DFT results

formula	space group	case	theory	remark	result
HfScN2	P6_3/mmc	B_i×, supercell size: 32 atoms	DFT (r2SCAN)	-	density of states within about 0.4 eV of the Fermi level 0.223 states/eV per atom
CoAgCu3	I4mm	neutral Ag-on-Co antisite, 25-atom cell	DFT (r2SCAN)	doubtful: the cells may be in different spin or electronic states, so their differences needn't come from the stated change	density of states within about 0.4 eV of the Fermi level 0.398 states/eV per atom; spin polarisation near the Fermi level -34.58 %
SnMoTe4	P-6m2	-	HISS	doubtful	density of states within about 0.4 eV of the Fermi level 0.319 states/eV per atom
Ta3WRu2	P4/mmm	neutral Ru vacancy, 24-atom cell	DFT-PBEsol	-	density of states within about 0.4 eV of the Fermi level 0.648 states/eV per atom
Ti3ZrGe2	Fmm2	-	MS-PBEl	-	density of states within about 0.4 eV of the Fermi level 0.965 states/eV per atom
Ni2TiHf2	C2/m	-	hybrid DFT (HSE06)	-	density of states within about 0.4 eV of the Fermi level 0.761 states/eV per atom
Fe2Co5Si	Pbam	-	r2SCAN+rVV10	-	density of states within about 0.4 eV of the Fermi level 0.602 states/eV per atom; spin polarisation near the Fermi level -39.84 %; largest spin moment on one atom 3.002 μB
Cu2Sb2S5	-	Sn_Sb in a sheet, 1 of 8 replaced	N12	doubtful: the cells may differ in a second way, such as a distortion that only some of them made, so their differences needn't come from the stated change	density of states within about 0.4 eV of the Fermi level 0.539 states/eV per atom
MoNbSi	Pnma	-	r2SCAN+rVV10	-	density of states within about 0.4 eV of the Fermi level 0.636 states/eV per atom
La2CoAl8	P4/mmm	neutral Al vacancy (site 3 of 3), 33-atom cell	vdW-DF-cx	-	density of states within about 0.4 eV of the Fermi level 0.427 states/eV per atom
Ti3NTe	Cmcm	Te_Ti× (site 1 of 2), supercell size: 30 atoms	DFT (r2SCAN)	-	density of states within about 0.4 eV of the Fermi level 0.628 states/eV per atom
Ti2PBi	P63/mmc	-	DFT (r2SCAN)	-	density of states within about 0.4 eV of the Fermi level 0.508 states/eV per atom